ordered K0.5Li0.5NbO3 [R32] / GGA-PBE (remark: doubtful: it includes the strain energy of another functional's geometry) / E_form: -2.48 eV per atom
TaNb6C7 [R-3m], lattice parameters set to TaNb6N7 values / vdW-DF-C09 / density of electronic states g(E) within roughly 0.4 eV on either side of the Fermi level: 0.354 states/eV per atom